Computed values

r2SCAN+U shifted to the HSE06 gap run on Ba4CeV3O12 (space group Im-3m, cubic) finished: refractive index at long wavelengths = 2.46, electronic permittivity = 6.04, refractive index at 589 nm = 2.85, onset of direct absorption at 1 per μm = 2.44 eV, calculated onset above band gap = 0.09 eV, onset of direct absorption at 10 per μm = 2.45 eV
DFT (r2SCAN) run on HfTi2Nb (space group P4/mmm) finished: formation energy = 0.0 eV per atom
DFT (r2SCAN) run on KPdBrF2 (space group Cmcm, orthorhombic) finished: absorption of a small sphere in water (400 to 700 nm) = 58 μm²/μm³, absorption of a small sphere in water (700 to 1350 nm) = 5.6 μm²/μm³
DFT (r2SCAN) run on LaPt2Si2 (space group P4/nmm, tetragonal) finished: states at the Fermi level per eV per atom of its element (La 5d) = 0.71, states at the Fermi level per eV per atom of its element (La 4f) = 0.091, states at the Fermi level per eV per atom of its element (Pt 5d) = 0.32, states at the Fermi level per eV per atom of its element (Si 3p) = 0.38
DFT (r2SCAN) run on Ca2NpN3 (space group C2/m, monoclinic) finished: formation energy = -1.5 eV per atom
DFT (r2SCAN) run on strontium orthotellurate (space group P21/c, monoclinic) finished: electrons per atom (filled shells, Te 5s) = 0.7, band centre from the valence band top (filled shells, Te 5s) = -8.47 eV, electrons per atom (filled shells, Te 5p) = 1.2, band centre from the valence band top (filled shells, Te 5p) = -4.56 eV, electrons per atom (filled shells, O 2p) = 5.2, band centre from the valence band top (filled shells, O 2p) = -1.65 eV
r2SCAN+rVV10 run on Na2BiSnCl8 (space group P2/m, monoclinic) finished: formation energy = -1.5 eV per atom
DFT (r2SCAN) run on Hf2MnRu (space group P4/mmm, tetragonal) finished: permittivity at 633 nm (ε1) = 2.6, permittivity at 633 nm (ε2) = 16
r2SCAN+U run on FrMnF4 (space group P4/n, tetragonal) finished: field gradient Vzz (Mn) = 1.74 ×10²¹ V/m², field gradient's asymmetry (Mn) = 0.78, quadrupole coupling size (Mn) = 13.9 MHz, highest NQR line (Mn) = 3.80 MHz
r2SCAN+rVV10 run on Rb2CeU2S6 (space group C2/m) finished: nearest neighbours (U–S) = 2.76 Å, nearest neighbours (Ce–S) = 2.85 Å, nearest neighbours (Rb–S) = 3.35 Å
DFT (r2SCAN) run on Ca2ZrTiAs4 (space group P2/m, monoclinic) finished: reflectance (450 nm) = 36 %, reflectance (550 nm) = 33 %, reflectance (633 nm) = 39 %, reflectance (650 nm) = 41 %
DFT (r2SCAN) run on Rb2Cd2Si2O7 (space group P-31m, trigonal) finished: nearest neighbours (Si–O) = 1.63 Å, nearest neighbours (Cd–O) = 2.35 Å, nearest neighbours (Rb–O) = 2.87 Å
DFT (r2SCAN) run on Ir5Zn2GeB2 (space group P4/mbm) finished: states at Fermi level with spin-orbit coupling = 0.12 per eV per atom
r2SCAN+rVV10 run on Rb3LiPu2S6 (space group C2/m, monoclinic) finished: formation energy = -1.7 eV per atom
r2SCAN+rVV10 run on AgZnGaTe3 (space group Cm, monoclinic) finished: mean electron effective mass = 0.11 electron masses
DFT (r2SCAN) run on Rh5BeGa4 (space group P4/mmm, tetragonal) finished: unscreened plasma energy of free electrons = 4.71 eV, least unscreened plasma energy over polarisations = 4.41 eV, lowest plasmon = 20.06 eV, sunlight absorbed by an opaque piece = 47 %, daylight through a 10 nm film = 26 %, width of hyperbolic range = 0.00 eV
r2SCAN+rVV10 run on Tl6SeS2 (space group P31m) finished: electron mass (in the ab plane) = 0.47 m_e, electron mass (along c) = 0.62 m_e
hybrid DFT (HSE06) run on Cu2NiTi3(PO4)6 (space group P1, triclinic) finished: calculated band gap = 2.4 eV
DFT (r2SCAN) run on Mg3Ir2In (space group Cmmm, orthorhombic) finished: nearest neighbours (Mg–Ir) = 2.72 Å, nearest neighbours (Mg–In) = 2.86 Å
DFT (r2SCAN) run on CaMgIrSn (space group Cmc21, orthorhombic) finished: interband ε2 (3 eV) = 10, interband ε2 (5 eV) = 5.8
r2SCAN+rVV10 run on Ba2AgHfS5 (space group Cmc21, orthorhombic) finished: states at the Fermi level per eV per atom of its element (Ag 4d) = 0.43, states at the Fermi level per eV per atom of its element (Ba 5d) = 0.050, states at the Fermi level per eV per atom of its element (Hf 5d) = 0.048, states at the Fermi level per eV per atom of its element (S 3p) = 0.39
r2SCAN+U run on K3FeV2O8 (space group P-3m1, trigonal) finished: hole mass (in the ab plane) = 2.7 m_e, hole mass (along c) = 3.0 m_e
DFT (r2SCAN) run on CaLa3C (space group P21/c) finished: mean Bader basin volume (Ca) = 29.0 Å³, mean Bader basin volume (La) = 39.8 Å³, mean Bader basin volume (C) = 19.1 Å³
DFT (r2SCAN) run on Fe3Pd6Al (space group P21/m) finished: field gradient Vzz (Al) = 1.01 ×10²¹ V/m², field gradient's asymmetry (Al) = 0.63, quadrupole coupling size (Al) = 3.59 MHz, highest NQR line (Al) = 1.01 MHz
DFT (r2SCAN) run on YGeSe (space group P4/nmm) finished: colour CIELAB (L*) = 75, colour CIELAB (a*) = 0.00, colour CIELAB (b*) = 26, colour CIELAB (C*) = 26
DFT (r2SCAN) run on RhIrO4 (space group I41md, tetragonal) finished: field gradient Vzz (Rh) = 3.76 ×10²¹ V/m², field gradient's asymmetry (Rh) = 0.42
r2SCAN+rVV10 shifted to the HSE06 gap run on RbNaTl2Cl4 (space group P2/m) finished: onset of direct absorption at 1 per μm = 4.25 eV, calculated onset above band gap = 0.29 eV, onset of direct absorption at 10 per μm = 4.95 eV, direct absorption at 589 nm = 0.00 per μm, efficiency of an ideal solar cell 0.5 μm thick by direct absorption = 0.0 %
r2SCAN+U run on FrMnInF6 (space group Imma, orthorhombic) finished: field gradient Vzz (In) = 6.92 ×10²¹ V/m², field gradient's asymmetry (In) = 0.47, quadrupole coupling size (In) = 129 MHz, highest NQR line (In) = 21.1 MHz
DFT (r2SCAN) run on SrCaLaBiO6 (space group P-4n2) finished: mean electron effective mass = 0.62 electron masses
DFT (r2SCAN) run on MgCoRh2C (space group P4/mmm, tetragonal) finished: reflectance (450 nm) = 53 %, reflectance (550 nm) = 55 %, reflectance (633 nm) = 62 %, reflectance (650 nm) = 63 %
r2SCAN+rVV10 run on C10H18N8NiO2 (space group P-1, triclinic) finished: distance to the next valence band = 0.49 eV
DFT (r2SCAN) run on LiVOsSi (space group F-43m, cubic) finished: energy above hull = 0.0 meV/atom, cohesive energy = 5.28 eV/atom, density = 9.18 g/cm³, formation energy with spin-orbit coupling = -0.514 eV/atom